[rev-vdW-DF2] the reaction SiHSiH* → 2 SiH* on Ru(10-11) (remark: this method missed its lab check; an adsorbate has partly split): activation barrier relative to the adsorbed reactant = 0.72 eV
[r²SCAN+rVV10//rev-vdW-DF2] the reaction CF3CHO* → CF3CO* + H* on Ir(211) (remark: the same calculation in rev-vdW-DF2 missed its lab check): activation barrier relative to the adsorbed reactant = 0.20 eV, transition-state level on the energy profile, with the gas-phase reactant as zero = -2.02 eV
[rev-vdW-DF2] B–N bond scission in BN* to give B* and N* on CsCl-structured RuSi(110) with mixed Ru/Si termination (remark: this method missed its lab check; the surface itself rearranges; only an estimate, as no saddle converged): activation barrier relative to the adsorbed reactant = 1.37 eV
[RPBE//rev-vdW-DF2] loss of one H atom from adsorbed CH2C(C)OH to the Rh(211) surface, leaving CHC(C)OH* and H*: activation barrier relative to the adsorbed reactant = 0.30 eV